First-principles data

2H-MoTe2, point defect Ti_Mo by DFT-HSE06 → nearest-neighbour Ti–Te distance, charge state 0 2.71 angstrom, Ti off-site displacement, q = 0 0.04 angstrom, nearest-neighbour Ti–Te distance, charge state -1 2.71 angstrom, Ti off-site displacement, q = -1 0.04 angstrom